At the r2SCAN level, MgCd2ZnO4 in Imma shows a formation energy of -1.70 eV/atom.

At the r2SCAN level, hexagonal close-packed iridium shows a formation energy of 0.09 eV/atom.

At the r2SCAN level, Mg<sub>2</sub>Rh<sub>2</sub>In in Immm shows a formation energy of -0.41 eV/atom.

At the r2SCAN+rVV10 level, SrGdAgSe2S in Cmcm shows a formation energy of -1.79 eV/atom.